First-principles data

Crystal  Symmetry  Functional  Remark  Result  experimental value
magnesium zinc nitride MgZn$_{2}$N$_{2}$  P$\bar{3}$m1  HSE06 hybrid DFT  -  electronic contribution to the dielectric constant 6.33; refractive index 2.52; optical birefringence 0.156; reflectance R (hν < E$_{g}$) 0.186; electronic polarizability α$_{e}$ 8.30 Å³ per formula unit  -
Nb3Si(PO4)6  R3  HSE06 hybrid DFT  -  electronic contribution to the dielectric constant 3.21; refractive index 1.79; optical birefringence 0.014; reflectance R (hν < E$_{g}$) 0.081; electronic polarizability α$_{e}$ 46.5 Å³ per formula unit  -
h-lithium tetrahydridoborate  -  r2SCAN meta-GGA  has imaginary modes  electronic contribution to the dielectric constant 2.36; refractive index 1.54; optical birefringence 0.033; reflectance R (hν < E$_{g}$) 0.045; electronic polarizability α$_{e}$ 4.08 Å³ per formula unit; max. polar LO freq. 2562 cm^-1  -
silicon(IV) oxide  Cmc2$_{1}$  r2SCAN meta-GGA  -  electronic contribution to the dielectric constant 1.98; phonon contribution to the static permittivity 1.42; refractive index 1.41; optical birefringence 0.015; reflectance R (hν < E$_{g}$) 0.028; electronic polarizability α$_{e}$ 3.01 Å³ per formula unit  SiO2 (phase not stated): electronic permittivity = 2.3 (from n squared), refractive index = 1.55 (average index); SiO2 (quartz, P3121): size of the birefringence = 0.009 (approximate value)
Pb2(BO3)Br  P321  r2SCAN meta-GGA  -  electronic contribution to the dielectric constant 4.00; phonon contribution to the static permittivity 8.10; refractive index 2.00; optical birefringence 0.006; reflectance R (hν < E$_{g}$) 0.111; electronic polarizability α$_{e}$ 17.5 Å³ per formula unit  -
silver nickel scandium fluoride AgNiScF$_{6}$  P$\bar{3}$1c  r2SCAN+U and HSE06  -  electronic contribution to the dielectric constant 2.30; phonon contribution to the static permittivity 4.15; refractive index 1.52; optical birefringence 0.048; reflectance R (hν < E$_{g}$) 0.042; electronic polarizability α$_{e}$ 9.21 Å³ per formula unit  -
yttrium indium oxide Y$_{3}$InO$_{6}$  R$\bar{3}$  HSE06 hybrid DFT  -  electronic contribution to the dielectric constant 3.61; refractive index 1.90; optical birefringence 0.020; reflectance R (hν < E$_{g}$) 0.096; electronic polarizability α$_{e}$ 16.1 Å³ per formula unit  -
DyBi2O4Cl  P4/mmm  HSE06 hybrid DFT  -  electronic contribution to the dielectric constant 4.86; refractive index 2.20; optical birefringence 0.143; reflectance R (hν < E$_{g}$) 0.141; electronic polarizability α$_{e}$ 17.9 Å³ per formula unit  -